DFT results

r²SCAN+U run on AgCuF3 [C2/c] finished: magnetic moment = 0.0 μ_B/atom
r²SCAN+U run on K2UI4Br2 [C2/m] finished: magnetic moment = 0.0 μ_B/atom
r²SCAN run on CsRbRhF6 [P3m1] finished: magnetic moment = 0.0 μ_B/atom
r²SCAN run on V4InAl [P4/mmm] finished: magnetic moment = 0.0 μ_B/atom
r²SCAN+rVV10 run on NaTlCuCl6 [C2] finished: magnetic moment = 0.0 μ_B/atom
r²SCAN run on Cr2FeRhN [Pmm2] finished: magnetic moment = 0.0 μ_B/atom
r²SCAN run on Y5Co2Au [I4/mcm] finished: magnetic moment = 0.0 μ_B/atom
r²SCAN+rVV10 run on Na2MnSe2 [Ibam] finished: magnetic moment = 0.0 μ_B/atom